Simulation summary

r2SCAN run on Al₂O₆Sb (P4₂/mnm) finished: vibrational free energy at 50 K = 79 meV per atom, vibrational free energy at 100 K = 78 meV per atom, vibrational free energy at 200 K = 73 meV per atom, vibrational free energy at 298 K = 62 meV per atom, vibrational free energy at 600 K = -7 meV per atom, vibrational free energy at 1000 K = -152 meV per atom
r2SCAN run on Cu2(OH)3Cl (Pnma) finished: vibrational free energy at 50 K = 141 meV per atom, vibrational free energy at 100 K = 140 meV per atom, vibrational free energy at 200 K = 131 meV per atom, vibrational free energy at 298 K = 117 meV per atom, vibrational free energy at 600 K = 42 meV per atom, vibrational free energy at 1000 K = -104 meV per atom
r2SCAN run on GaInMg₃O₆ (R3m) finished: vibrational free energy at 50 K = 71 meV per atom, vibrational free energy at 100 K = 70 meV per atom, vibrational free energy at 200 K = 63 meV per atom, vibrational free energy at 298 K = 49 meV per atom, vibrational free energy at 600 K = -27 meV per atom, vibrational free energy at 1000 K = -184 meV per atom
r²SCAN+rVV10 run on CuLaSb₂ (P4/nmm) finished: vibrational free energy at 50 K = 20 meV per atom, vibrational free energy at 100 K = 13 meV per atom, vibrational free energy at 200 K = -14 meV per atom, vibrational free energy at 298 K = -53 meV per atom, vibrational free energy at 600 K = -217 meV per atom, vibrational free energy at 1000 K = -495 meV per atom
r2SCAN run on AlMoO₇V (Pnma) finished: vibrational free energy at 50 K = 81 meV per atom, vibrational free energy at 100 K = 80 meV per atom, vibrational free energy at 200 K = 72 meV per atom, vibrational free energy at 298 K = 57 meV per atom, vibrational free energy at 600 K = -21 meV per atom, vibrational free energy at 1000 K = -178 meV per atom
r2SCAN run on YBiCu2O2S2 (P4mm) finished: vibrational free energy at 50 K = 39 meV per atom, vibrational free energy at 100 K = 35 meV per atom, vibrational free energy at 200 K = 17 meV per atom, vibrational free energy at 298 K = -11 meV per atom, vibrational free energy at 600 K = -138 meV per atom, vibrational free energy at 1000 K = -364 meV per atom
r²SCAN+rVV10 run on In₂Se₄Zn (P-42m) finished: vibrational free energy at 50 K = 25 meV per atom, vibrational free energy at 100 K = 19 meV per atom, vibrational free energy at 200 K = -5 meV per atom, vibrational free energy at 298 K = -40 meV per atom, vibrational free energy at 600 K = -192 meV per atom, vibrational free energy at 1000 K = -453 meV per atom
r2SCAN run on CoGaV3Se8 (R3m) finished: vibrational free energy at 50 K = 33 meV per atom, vibrational free energy at 100 K = 29 meV per atom, vibrational free energy at 200 K = 11 meV per atom, vibrational free energy at 298 K = -17 meV per atom, vibrational free energy at 600 K = -147 meV per atom, vibrational free energy at 1000 K = -379 meV per atom